[r²SCAN] Mg2EuH6 [#123]: Vzz(Eu) = 0.25 ×10²¹ V/m², quadrupole asymmetry parameter for europium = 0.00, abs(CQ) for Eu = 5.42 MHz, highest Eu NQR frequency = 1.62 MHz, Vzz(Mg) = -0.71 ×10²¹ V/m², quadrupole asymmetry parameter for magnesium = 0.00
[r2SCAN+rVV10] PmNaSe2 [#166]: average electron effective mass = 0.49 m0